DFT results

Crystal  Space group  Functional  Result
Tb2Cu(SO4)2(TeO3)2  P-1, no. 2  r2SCAN+U  nearest neighbours (S–O) 1.46 Å; nearest neighbours (Te–O) 1.89 Å; nearest neighbours (Cu–O) 1.94 Å; nearest neighbours (Tb–O) 2.28 Å
Zr3Ni3Zn  Cmcm  r2SCAN  nearest neighbours (Ni–Ni) 2.40 Å; nearest neighbours (Ni–Zn) 2.43 Å; nearest neighbours (Zr–Ni) 2.56 Å
Cs2MnU2Te6  C2/m, no. 12  r2SCAN+rVV10  nearest neighbours (Mn–Te) 2.95 Å; nearest neighbours (U–Te) 3.06 Å; nearest neighbours (Cs–Te) 3.79 Å
NbCl5  P21/c  r2SCAN+rVV10  nearest neighbours (Nb–Cl) 2.26 Å
K3TlNp2S6  C2/m  r2SCAN+rVV10  nearest neighbours (Np–S) 2.54 Å; nearest neighbours (K–S) 3.04 Å; nearest neighbours (Tl–S) 3.09 Å
Ag2ZnF5  Cmcm  r2SCAN  nearest neighbours (Zn–F) 1.93 Å; nearest neighbours (Ag–F) 2.20 Å
AlH2P3O10·2H2O  P2/c  r2SCAN+rVV10  nearest neighbours (H–O) 0.97 Å; nearest neighbours (P–O) 1.49 Å; nearest neighbours (Al–O) 1.86 Å
Na3Ag3CdCl8  R-3m, no. 166  r2SCAN  nearest neighbours (Cd–Cl) 2.65 Å; nearest neighbours (Ag–Cl) 2.78 Å; nearest neighbours (Na–Cl) 2.79 Å